First-principles data

LAK + Boltzmann transport with a constant mean free path predicts that SrAu3Al2 (space group Pnma, #62) (r2SCAN-relaxed structure, b < c < a) (remark: the same calculation in r2SCAN missed its lab check) has an effective carrier density derived from the magnitude of the averaged Hall coefficient at 295 K of 1.78 ×10²² cm⁻³ and a Hall mobility per nm of mean free path at 295 K of 1.54 cm² V⁻¹ s⁻¹.
scalar-relativistic CCSD(T) gives a free pair of neutral iron and bromine atoms (spin treatment: unrestricted, state: lowest found) (remark: unlike r2SCAN's) a number of unpaired electrons (nα − nβ) at r = 0.4 Å of 1 and a number of unpaired electrons (nα − nβ) at r = 1 Å of 1.
r2SCAN gives an O atom (neighbours Ga at 1.84 Å (which has 3 O), Ga at 1.88 Å (4 O), In at 2.48 Å (6 O); 3.01 Å from the defect) at an O vacancy (charge +1; the missing O was bonded to 1 In and 2 Ga; nearest metals Ga at 1.8 Å, In at 2.3 Å, Ga at 2.6 Å, Ga at 3.4 Å and Ga at 3.8 Å) in amorphous In-Ga-Zn oxide (In:Ga:Zn = 2:3:1) (remark: not checked against measurements; a learned potential made the glass; this form is never the stable one in HSE06) a one-third of the trace of the ¹⁷O hyperfine tensor of -46.2 MHz, a principal value of A(¹⁷O) with the smallest magnitude of -32.8 MHz, a ¹⁷O hyperfine tensor eigenvalue of second-largest magnitude of -33.3 MHz and an oxygen-17 principal hyperfine parameter A of largest magnitude of -72.4 MHz.
LAK with a full core hole on r2SCAN geometries predicts that an O atom (neighbours In at 2.02 Å (which has 4 O), In at 2.08 Å (6 O), Zn at 2.14 Å (5 O)) in a-InGaZnO (In:Ga:Zn = 2:1:2) (melt-quench model no. 2, without defects, 1 eV smearing, energy calibration from the experimental ZnO peak position) (remark: such values missed their lab check; a learned potential made the glass) has an onset energy of the oxygen K-edge NEXAFS spectrum at the 0.25 Mb level of 530.31 eV, an E_centroid (O K-edge XAS, 528–548 eV) of 538.25 eV, a position of the 1st of 3 absorption peaks at the O K edge of 532.8 eV, a hν at the 2nd of 3 O K-edge absorption maxima of 534.5 eV and an O K-edge absorption peak energy (3rd of 3 peaks) of 537.8 eV.
transition-state theory with Eckart tunneling on r2SCAN-D4//ωB97X-D3(BJ) predicts that the gas-phase addition pathway from OsO4 + SiH4 to OsO2(SiH3O)(OH) (remark: not checked against measurements; may be far slower at low pressure) has a log10(k∞/cm³ molecule⁻¹ s⁻¹) at 100 °C of -20.8, a log10(k∞/cm³ molecule⁻¹ s⁻¹) at 200 °C of -19.0, a log10(k∞/cm³ molecule⁻¹ s⁻¹) at 300 °C of -17.8 and a log10(k∞/cm³ molecule⁻¹ s⁻¹) at 400 °C of -16.9.
r2SCAN gives the fcc Al Σ17[001](410) symmetric tilt GB (remark: this method missed its lab check) an excess energy of the grain boundary per unit area of 0.667 J/m^2 and an interfacial excess volume per unit area of 0.39 angstrom.
RPBE//r2SCAN+rVV10 predicts that the etch step XeF2(g) → F (on 3 Ti) + XeF (on 3 Ti) (XeF2 breaking its Xe-F bond) on bare titanium (0001) facet (A = 1.19 nm² per surface cell) (remark: not checked against measurements; its electronic state is in doubt; r2SCAN+rVV10's magnetism here may be an artefact) has a reaction energy with the separated reactants as the zero of energy of -4.58 eV.
transition-state theory on rev-vdW-DF2//r2SCAN+rVV10 predicts that the reaction N-H* + InMe3 → N-InMe2* + CH4 (first ligand exchange) on mixed NH2- and H-terminated Si(100)-(2×1), one of each on every dimer, NH2 all on one side of the dimer row (lateral cell area of 1.18 nm²) (remark: r2SCAN+rVV10 missed its lab check on barriers) has a log k (base 10, s⁻¹) referenced to the adsorbed state, T = 100 °C of 1.4, a log k (base 10, s⁻¹) referenced to the adsorbed state, T = 200 °C of 3.8, a log k (base 10, s⁻¹) referenced to the adsorbed state, T = 300 °C of 5.4 and a log k (base 10, s⁻¹) referenced to the adsorbed state, T = 400 °C of 6.5.
r2SCAN predicts that the asymmetric 81° grain boundary (5 -2 2)/(-9 5 -6) in L10 TiAl (remark: without spin, though a magnetic state lies lower) has an interfacial excess volume per unit area of 0.25 angstrom, a minimum Al-Al distance of 2.51 angstrom, a shortest Al-Ti contact of 2.52 angstrom and a minimum Ti-Ti distance of 2.49 angstrom.
HSE06-D3(BJ)//r2SCAN+rVV10 predicts that H2O adsorbed on a full inhibitor layer of butylphosphonic acid (bound by BuPO3H2 + OH* → PC4H10O3* + H2O; 4.7 per nm²) on a-Ta2O5 with a surface OH coverage of 4.7 per nm² (slab cell with a surface area of 1.27 nm²) (remark: r2SCAN+rVV10 missed its lab check on layers' densities and losses; one patch of a glass that a learned potential made; the reference surface relaxed to a lower form; the slab has a lower form) has a molecular ΔE_ads (negative for binding) of -0.55 eV.
RPBE on rescaled r2SCAN geometries predicts that the H-N interstitial pair in molybdenum (space group Im-3m, #229) (pair at 2.50 Å in a cell of 108 lattice sites, bridged by 2 host atoms, 4 Mo in the first shell of H, 6 in that of N) (remark: not checked against measurements; the interaction reaches far, so further shells and periodic images may matter) has a binding energy of the complex (positive if association is favoured) of 0.006 eV.
PBE0-D3(BJ)//ωB97X-D3(BJ) predicts that the gas-phase ion-pair formation e⁻ + GeH3(NEtMe) → GeH3⁻ + NEtMe⁺ (rearranged) + e⁻ (remark: not checked against measurements) has a thermochemical threshold at 0 K of 6.53 eV.
LAK on r2SCAN geometries gives a Ga atom (bonded to 6 O; 3.46 Å from the defect) at interstitial H (charge -1; as H on metal; nearest metals Zn at 1.6 Å, Zn at 1.7 Å, In at 3.2 Å, In at 3.2 Å and Ga at 3.3 Å) in amorphous form of InGaZnO4 (remark: such values missed their lab check; a learned potential made the glass; usually not the lowest form at this charge) a ⁷¹Ga quadrupolar coupling constant C_Q of 8.9 MHz.
rev-vdW-DF2 gives outward diffusion of C at the Nb(110) surface (1.6 C atoms/nm², from its most stable site 2.15 to 4.3 Å deep to that up to 2.15 Å deep) a zero-point-exclusive overall barrier height of 1.76 eV, a zero-point energy correction to the barrier of -0.04 eV and a pre-exponential factor at 300 °C of 8.8e+12 s⁻¹.
HSE06 on r2SCAN geometries gives an In atom (bonded to 5 O at 2.05 to 2.37 Å) in amorphous form of In2O3 (quenched sample no. 4, free of defects) (remark: such values missed their lab check, which had only other elements; a learned potential made the glass) a quadrupole coupling constant C_Q of ¹¹⁵In of -341 MHz.
B2GP-PLYP-D3(BJ)//ωB97X-D3(BJ) predicts that dissociative electron ionisation of an isolated Sc(NH2)2 molecule into Sc(NH2)⁺, neutral NH2 and 2 outgoing electrons (remark: not checked against measurements) has a thermochemical threshold at 0 K of 10.14 eV.
r2SCAN+rVV10 predicts that Si2Cl6 adsorbed on the clean, buckled-dimer Ge(100)-p(2×2) surface (coverage 0.78 per nm², reacted: split into Si2Cl5 (on Ge) and Cl (on Ge), 1 Si-Cl bond opened) (remark: this method missed its lab check; other products may be lower) has a reaction energy for chemisorption from the gas, with reaction at the surface (negative = exothermic) of -1.98 eV.
scalar-relativistic r2SCAN gives an isolated pair of neutral Mg and Tl atoms (lowest electronic state found, relative to the separate atoms) (remark: not checked against measurements; lacks spin-orbit coupling, which matters here) a two-body interaction energy at 0.9 Å separation of 198.5 eV, a two-body interaction energy at 1 Å separation of 127.6 eV, a two-body interaction energy at 1.1 Å separation of 82.41 eV, a two-body interaction energy at 1.2 Å separation of 54.13 eV, a two-body interaction energy at 1.3 Å separation of 36.22 eV and a two-body interaction energy at 1.4 Å separation of 24.65 eV.
r2SCAN+rVV10 gives adsorbed Mo cluster of size n = 5 on W(110) (most stable isomer not lying flat on the surface) a min. d(Mo–Mo), intracluster of 2.32 angstrom, a minimum distance to surface W atoms of 2.45 angstrom, a total Bader charge of the cluster of -0.06 e, a μ_spin(cluster), Hirshfeld of 0.0 μB and an E_adh (vs. isolated cluster at its as-adsorbed geometry, positive if bound) of 17.88 eV.
ωB97M-V without VV10//ωB97X-D3(BJ) predicts that gaseous MgH(NH2) (name: amidohydridomagnesium) (remark: not checked against measurements) has a mean static electronic polarizability volume α′ of 5.95 Å3.
transition-state theory on optB88-vdW//r2SCAN+rVV10 predicts that the reaction O-H* + Mo(PhEt)2 → O-Mo(PhEt)(PhEt·H)* (Mo(PhEt)2 = bis(ethylbenzene)molybdenum) at a full inhibitor layer of (dimethylamino)trimethylsilane (bound by SiMe3(NMe2) + H* → SiC3H9* + C2H7N; 2.8 per nm²) on a-SiO2 with a surface OH coverage of 4.1 per nm² (1.45 nm² slab cell, gas phase at 10 Pa) (remark: not checked against measurements; a spectator ligand has slipped on or left its metal; an unconfirmed saddle; one patch of a glass that a learned potential made; the product can fall back, so it assumes a further step that takes 1 s; the slab has a lower form; with estimated vibrations) has a log₁₀ of the net reaction rate per surface site (s⁻¹) at 150 °C, side reactions ignored of -42.1, a log₁₀ of the net reaction rate per surface site (s⁻¹) at 250 °C, side reactions ignored of -37.0 and a log₁₀ of the net reaction rate per surface site (s⁻¹) at 350 °C, side reactions ignored of -33.6.
r2SCAN+rVV10 gives the reaction Al(CH3)3(g) + H* → Al(CH3)2* + CH4(g) (exchange with a surface group; the two bonds swap partners) at a surface C atom on H-terminated 4H-SiC(000-1) (lateral cell size 0.98 nm²) a ΔZPE‡ relative to the adsorbed pre-reaction complex of -0.04 eV, a zero-point energy of the transition state relative to that of the isolated reactants of -0.01 eV, a vibrational zero-point contribution to the adsorption energy ΔE_ads in the pre-reaction complex of 0.04 eV and a ΔZPVE from isolated reactants to isolated products of 0.04 eV.
scalar-relativistic r2SCAN gives a free pair of neutral gallium and indium atoms (spin treatment: unrestricted, state: lowest found) a number of unpaired electrons (nα − nβ) at r = 2.4 Å of 2.
transition-state theory on rev-vdW-DF2//r2SCAN+rVV10 (no better than guessing on published processes) predicts that the initial uptake of bis(ethylcyclopentadienyl)ruthenium after the inhibitor 1,2,4-triazole (100 Pa; a layer with a one-molecule gap in each cell wherever it stays) on bare Ru(0001) versus methylated amorphous SiO2 (SiOCH model) with 2.8 Si-CH3 per nm² and 1.4 OH per nm² (precursor supplied at 10 Pa) (remark: this method missed its lab check on sticking probabilities; first steps on ideal surfaces, not a film's selectivity; one patch of a glass that a learned potential made; the slab may have a lower form; this approach missed its lab check on selectivity; uptake on Ru(0001) may be too high; uptake on SiOCH may be too high) has a log10 of the uptake selectivity for Ru(0001) over SiOCH (ratio of rates) at 250 °C of 17.0 and a log10 of the uptake selectivity for Ru(0001) over SiOCH (ratio of rates) at 350 °C of 13.6.